A neutral vacancy on the C sublattice (next to 4 Hf and 2 Mo) in Hf₂Mo₂C₃ (P1̄, triclinic) (35 atoms per supercell) was studied in DFT (r2SCAN), where its mean outward displacement of first-shell atoms from the defect site equals 0.053 Å and its maximum atomic displacement in the host lattice equals 0.083 Å.